At the transition-state theory on rev-vdW-DF2//r2SCAN+rVV10 level, tricarbonyl(trimethylenemethane)ruthenium adsorbed on a full inhibitor layer of bis(dimethylamino)dimethylsilane (bound by SiMe2(NMe2)2 + H* → SiC4H12N* + C2H7N; 1.7 per nm²), less one molecule per cell, on amorphous HfO2 with 6.7×10¹⁴ OH/cm² (slab cell with a surface area of 1.19 nm²) (remark: not checked against measurements; one patch of a glass that a learned potential made; with estimated vibrations) shows an Arrhenius E_a for molecular desorption at 250 °C of 0.73 eV, a log10 of the molecular desorption rate constant in s⁻¹ at 150 °C of 8.4, a log10 of the molecular desorption rate constant in s⁻¹ at 250 °C of 10.1 and a log10 of the molecular desorption rate constant in s⁻¹ at 350 °C of 11.2.
At the transition-state theory on rev-vdW-DF2//r2SCAN+rVV10 level, MoCl5 adsorbed on a full inhibitor layer of diethyl sulfide (bound by Et2S → C2H5S* + C2H5*; 2.7 per nm²), less one molecule per cell, on clean (110) surface of tungsten (slab cell with a surface area of 1.48 nm²) (remark: not checked against measurements; the inhibitors move aside, over an unknown barrier; with estimated vibrations) shows an Arrhenius E_a for molecular desorption at 400 °C of 5.47 eV, a log10 of the molecular desorption rate constant in s⁻¹ at 250 °C of -35.1, a log10 of the molecular desorption rate constant in s⁻¹ at 400 °C of -23.3 and a log10 of the molecular desorption rate constant in s⁻¹ at 550 °C of -15.8.